Simulation summary

Q: What does DFT (PBEsol) give for Pb₆S₅Se (space group C2/m)?
A: The calculated VBM–CBM gap is 0.2 eV.

Q: What does MACE-MPA-0+D3(BJ) (machine-learned potential) give for PtN₂O₂ (space group R3̄m)?
A: The lowest zone-center optical phonon frequency (negative if imaginary) is 44.72 cm-1.

Q: What does r2SCAN meta-GGA give for ZnPtC₄N₄ (space group P4₂/mcm)?
A: The static k value is 3.

Q: What does r2SCAN+D3(BJ) give for HfSeTe (space group P3m1) (+3% equibiaxial strain in (0001), other strain components zero)?
A: The average nearest-neighbour interatomic distance is 2.766 Å, the shortest center-to-vertex distance in the Hf coordination polyhedron is 2.694 Å and the distance from hafnium to the furthest atom in its first coordination sphere is 2.909 Å.